Calculated properties

PBE+U predicts that CrRuSr3O7 in #38 has an E_form of -2.58 eV/atom.